DFT results

With HSE06, we obtain for Ga on Si's site next to S on C's site in 4H-SiC (P63mc) (4H polytype, charge 0, spin 1/2, on the hexagonal site of C and the hexagonal site of Si, about C1 symmetry, nucleus: Si with 3 C at 1.84 Å and 1 S at 2.17 Å, 3.62 Å from the atom with the most spin) (remark: may not be the lowest state of this charge; the cell is far too small for this state; sensitive to the k-mesh; the isotropic part lacks core polarization) a principal ²⁹Si hyperfine value (smallest in size) of -2.90 MHz, a principal ²⁹Si hyperfine value (middle in size) of -3.29 MHz and a principal ²⁹Si hyperfine value (largest in size) of -26.8 MHz.
With HSE06, we obtain for the Ge–Te complex (Ge_Si–Te_Si) in Si (silicon) (charge +1, spin 1/2, about C3v symmetry, nucleus: Si with 4 Si at 2.35 to 2.36 Å, 10.06 Å from the atom with the most spin, mean of 3 alike) (remark: probably depends on the cell's size; sensitive to the k-mesh; the isotropic part lacks core polarization) a principal ²⁹Si hyperfine value (smallest in size) of -16.1 MHz, a principal ²⁹Si hyperfine value (middle in size) of -16.2 MHz and a principal ²⁹Si hyperfine value (largest in size) of -17.0 MHz.